Computed values

PBEsol run on Ca2Rh (space group Fm-3m) finished: DOS near EF (about ±0.4 eV) = 0.616 states/eV per atom
r2SCAN+rVV10 run on Y3HfNi8 (space group R3m), neutral vacant Y site (next to 12 Ni and 4 Y), 36-atom cell finished: DOS near EF (about ±0.4 eV) = 0.742 states/eV per atom
r2SCAN run on YbRu2P2 (space group I4/mmm) (remark: doubtful) finished: DOS near EF (about ±0.4 eV) = 1.693 states/eV per atom
HSEsol run on Pd6Pt2Zn3Cd (space group I4mm) finished: DOS near EF (about ±0.4 eV) = 0.374 states/eV per atom
WC run on güggenite (MgCu2O3), substitutional C impurity at the O site (5-fold site), 8.33% C finished: DOS near EF (about ±0.4 eV) = 0.306 states/eV per atom
r2SCAN+SOC run on Hf3Si2 (space group P4/mbm), Au substituting for Hf (4-fold site), 1 in 24 finished: DOS near EF (about ±0.4 eV) = 0.567 states/eV per atom
r2SCAN+SOC run on TaW3SSe7 (space group P3m1), neutral vacant Se site (site 6 of 7), 36-atom cell finished: DOS near EF (about ±0.4 eV) = 0.200 states/eV per atom
LDA run on Y2Ir4Ge3Si (space group P-4m2), neutral Ir vacancy (site 3 of 3), 30-atom cell finished: DOS near EF (about ±0.4 eV) = 0.435 states/eV per atom
HSE06 run on V3CrMoAl (space group I4/mmm) finished: DOS near EF (about ±0.4 eV) = 0.492 states/eV per atom, energy of mixing ΔE_mix (reference states: V3Cr2Al and V3Mo2Al, both in space group P4/mmm) = 26.32 meV atom⁻¹
MN15-L run on SrCoSi (space group P4/nmm) finished: DOS near EF (about ±0.4 eV) = 0.596 states/eV per atom
HSE06 run on YZrPSe (space group R3m), neutral vacant P site, 28-atom cell finished: DOS near EF (about ±0.4 eV) = 0.370 states/eV per atom
HSE06 run on Pt2Ni3 (space group Pm) finished: DOS near EF (about ±0.4 eV) = 0.300 states/eV per atom, spin polarization near EF = -23.10 %, highest spin magnetic moment among all atomic sites = 1.280 Bohr magnetons
HSE06 run on La2Cu3MnGe4 (space group P-4m2) finished: DOS near EF (about ±0.4 eV) = 0.223 states/eV per atom, spin polarization near EF = 19.03 %, highest spin magnetic moment among all atomic sites = 4.210 Bohr magnetons
HISS run on LaRh2P2 (space group Fmmm) finished: DOS near EF (about ±0.4 eV) = 0.257 states/eV per atom
HSEsol run on Pd2CuSn (space group P4/mmm), neutral vacant Pd site (next to 4 Cu, 4 Pd and 4 Sn), 32-atom cell finished: DOS near EF (about ±0.4 eV) = 0.376 states/eV per atom
r2SCAN run on Pd6Cu5Ge (space group Immm) finished: DOS near EF (about ±0.4 eV) = 0.270 states/eV per atom
r2SCAN+SOC run on Ru6CoAg (space group P4/mmm), substitutional Au impurity at the Ag site, 1 in 4 finished: DOS near EF (about ±0.4 eV) = 1.212 states/eV per atom
r2SCAN run on Sr2Pd2Au2As2BiSb (space group Imma) finished: DOS near EF (about ±0.4 eV) = 0.406 states/eV per atom, energy of mixing ΔE_mix (reference states: SrPdAuAsSb and SrPdAuAsBi, both in space group P4/nmm) = -4.193 meV atom⁻¹
BEEF-vdW run on Zr4Ti3N7 (space group P-1), Mo substituting for Ti (site 2 of 2), 1 in 6 finished: DOS near EF (about ±0.4 eV) = 0.385 states/eV per atom
HSE06 run on Y3TiGa12 (space group P4/mmm), neutral vacant Ga site (site 3 of 5), 32-atom cell finished: DOS near EF (about ±0.4 eV) = 0.342 states/eV per atom
r2SCAN run on Mn6Co5Ni (space group Immm) finished: DOS near EF (about ±0.4 eV) = 0.687 states/eV per atom, spin polarization near EF = 71.51 %, highest spin magnetic moment among all atomic sites = 3.230 Bohr magnetons
r2SCAN run on Au7AgIn6Sn2 (space group Pmm2), Bi substituting for Sn (next to 2 Ag and 5 Au), 1 in 4 finished: DOS near EF (about ±0.4 eV) = 0.316 states/eV per atom
LDA run on Sr3Pd3GaSn2 (space group Amm2) (remark: doubtful) finished: DOS near EF (about ±0.4 eV) = 0.481 states/eV per atom
rev-vdW-DF2 run on NbSn2S4Se2 (space group C2/m), neutral S vacancy (next to 3 Sn), 27-atom cell finished: DOS near EF (about ±0.4 eV) = 0.291 states/eV per atom